Simulation summary

Calculations on In2Mn3Sb3O14 in C2/m, monoclinic with r2SCAN+U yield a ΔH_f of -1.84 eV/atom. Calculations on Eu4Os6O19 in I23 with r²SCAN yield a ΔH_f of -1.90 eV/atom. Calculations on InIrHo in P-62m, hexagonal with r²SCAN yield a ΔH_f of -0.83 eV/atom. Calculations on PtAgAu2 in Cm with r²SCAN yield a ΔH_f of -0.03 eV/atom.